Simulation summary

compound  space group  system  method  remark  result
zircon-type HfSiO<sub>4</sub>  -  V<sub>Si</sub> center, charge 0, spin 1, about C1 symmetry, nucleus: O with 2 Hf at 1.97 Å, 2.38 Å from the atom with the most spin  hybrid DFT (HSE06)  a lower, rearranged state exists; the state is in doubt  ¹⁷O HFC principal value A<sub>ii</sub> (lowest in magnitude) -3.86 MHz; oxygen-17 hyperfine interaction tensor eigenvalue with the middle absolute value -4.74 MHz; principal component of A(¹⁷O) with the largest absolute value -18.9 MHz; A<sub>iso</sub>^core(¹⁷O) 4.08 MHz
alpha-quartz SiO2  P3221  F on O's site next to interstitial F, charge -1, spin 1/2, about C1 symmetry, nucleus: Si with 3 O at 1.63 to 1.65 Å, with the most spin  PBEsol on HSE06 geometries  this charge is never the stable one; the isotropic part lacks core polarization  isotropic hyperfine interaction with the ²⁹Si nucleus -1197 MHz; anisotropic ²⁹Si hyperfine constant b (A∥ = a + 2b) -49.1 MHz
amorphous HfO2 on monolayer WS2  -  Hf atom (bonded to 6 O at 1.96 to 2.17 Å; 5.2 Å into the amorphous HfO2 from the interface) in a stack  r²SCAN ΔSCF on HSE06+D3(BJ) geometries  atoms' shifts narrowly missed their lab check; one small model of the interface; the frozen core made Hf's shifts 21% too large in test molecules  Hf 4f core-electron binding energy shift (ΔCEBE), with the a-HfO<sub>2</sub> interior average set to zero -0.31 eV
gas-phase dissociative ionization e⁻ + BCl3(OMe2) → BCl2(OMe2) + Cl⁺ + 2 e⁻  -  -  CCSD(T)//ωB97X-D3(BJ)  not checked against measurements  thermochemical threshold at 0 K 17.83 eV